| Crystal | System | Method | Remark | Result |
|---|---|---|---|---|
| β-Si3N4 (0001) surface with NH2 and NH densities of 6.0 and 6.0 nm⁻², respectively | reaction N-SiCl3* + N2H4 → N-SiCl2(NHNH2)* + HCl (co-reactant's ligand exchange; following N-H* + SiCl4 → N-SiCl3* + HCl; the grafted Si is bonded to one NH of the surface), surface cell area 1.50 nm² | transition-state theory on ωB97M-V//r2SCAN+rVV10 with a CCSD(T) cluster correction | r2SCAN+rVV10 missed its lab check on barriers; the products lie above the transition state | decadic logarithm of the rate per available site in 1/s, from the gas phase over the barrier, at 1 Torr and 100 °C -2.5; decadic logarithm of the rate per available site in 1/s, from the gas phase over the barrier, at 1 Torr and 200 °C -1.8; decadic logarithm of the rate per available site in 1/s, from the gas phase over the barrier, at 1 Torr and 300 °C -1.4; decadic logarithm of the rate per available site in 1/s, from the gas phase over the barrier, at 1 Torr and 400 °C -1.0; log10 of the surface reaction rate constant in s⁻¹, starting from the adsorbed state, at 100 °C 3.5; log10 of the surface reaction rate constant in s⁻¹, starting from the adsorbed state, at 200 °C 5.6 |
| the reaction Cu(P(CH3)3)(Cp)* → Cu(P(CH3)3)* + (Cp)* on Al-terminated θ-CuAl2(001) | - | harmonic transition-state theory on r2SCAN+rVV10//rev-vdW-DF2 | the same calculation in rev-vdW-DF2 missed its lab check on barriers; the saddle has no imaginary mode on a rigid slab | log₁₀ of the forward rate constant kf (s⁻¹) at 200 °C 11.9; log₁₀ of the forward rate constant kf (s⁻¹) at 300 °C 12.0; log₁₀ of the forward rate constant kf (s⁻¹) at 400 °C 12.0; log10 of the reverse rate coefficient in s⁻¹ per surface site at 300 °C, for unit coverages of the reacting species 3.5; log10 of the reaction probability per incident gas molecule at 300 °C 0.0 |